Computed values

LDA predicts that ZrAgAl [P-6m2] has a formation energy per atom of -0.35 eV/atom.

GGA-PBEsol gives Al6AgCuNi4 [#12] a formation energy per atom of -0.47 eV/atom.